First-principles data

PBE0 run on Ga3AsPN (P21) (remark: doubtful: it includes the strain energy of another functional's geometry) finished: energy of mixing from Ga3P2N and Ga3As2N in the Cmc21 structure = 2.673 meV/atom